Simulation summary

Task: estimate the LC-ωPBE-D3(BJ)/SMD//B3LYP-D4 result for the aqueous cleavage of the Si-O bond of Si((CH2)3NH2)(OH)2-OSiH3 (a cluster model of a low-k film or a silane's monolayer) by H3PO4 (3 further explicit waters, etchant at 1 mol/L, associative path) (remark: this method missed its lab check; in ωB97M-V/SMD it lies below a neighboring minimum, so is no barrier from that side).
Answer: activation free energy from the separated reactants to the first transition state (Si–O bond formation) at 25 °C 9.2 kJ/mol

Task: estimate the DD-r2SCAN result for the C_O–C_Si complex in alpha-quartz SiO₂ [P3₂21, #154] (ground-state configuration in each charge state) (remark: not checked against measurements).
Answer: minimum principal component of the elastic dipole tensor, charge state +2, Fermi level at the valence band maximum (positive for expansion) -19.0 eV, median eigenvalue of P_ij for q = +2 and E_F = E_v (positive = lattice expansion) -5.3 eV and maximum principal elastic dipole, charge +2, E_F − E_VBM = 0 (positive for expansion) 6.4 eV